DFT results

Ba2PCl [R-3m], (11-20) surface, 9.2 Å film by MACE-MPA-0 (machine-learned potential) => surface energy 0.57 J/m2
LaCuOSe [P4/nmm], (100) surface, 6.0 Å film by PBE+D4+U (remark: doubtful: it includes the strain energy of another functional's geometry) => surface energy 1.07 J/m2
SnGe2Te3 [#8], (010) surface plane, film thickness 4.3 Å by PW91 (remark: doubtful: it includes the strain energy of another functional's geometry) => surface energy 0.18 J/m2
cadmium antimonide [#61], (010) surface plane, film thickness 4.1 Å by vdW-DF-cx => surface energy 0.46 J/m2
wurtzite cadmium sulfide [#186], (11-20) surface plane, film thickness 6.3 Å by DFT-LDA => surface energy 0.56 J/m2
MgZnO2 [#123], (110) surface plane, film thickness 8.6 Å by PBEsol+U (remark: doubtful: it includes the strain energy of another functional's geometry) => surface energy 1.08 J/m2
β-GaAlO3 [C2/m], (100) surface, 17.7 Å film by GGA-PBE => surface energy 0.64 J/m2
InAlNSb [#160], (11-20) surface plane, film thickness 5.9 Å by PET-OMAD-S (machine-learned potential) => surface energy 0.50 J/m2
Pb6SSe2Te3 [C2/m], (010) surface, 19.9 Å film by GGA-PBEsol => surface energy 0.41 J/m2
fcc titanium, (001) surface plane, film thickness 18.3 Å by CHGNet 0.3.0 (machine-learned potential) => surface energy 0.81 J/m2; vs experimental value: Ti (phase not stated): mean surface energy = 1.7 J/m² (high temperature, printed temperature unit doubtful)
Nb4CN2 [I-4m2], (100) surface, 6.6 Å film by GGA-PBE (remark: doubtful: it includes the strain energy of another functional's geometry) => surface energy 1.68 J/m2
Mg2PdZn [#123], (110) surface plane, film thickness 6.8 Å by PET-OMAD-S (machine-learned potential) => surface energy 1.00 J/m2